{"compound": "BAlN2", "space_group": "Pca21", "system": "-3% biaxial strain in the (001) plane", "method": "r²SCAN", "V/N [Å3/atom]": 8}
{"compound": "Ag6ZnGa", "space_group": "P-6m2", "method": "CHGNet 0.3.0 (machine-learned potential)", "V/N [Å3/atom]": 17}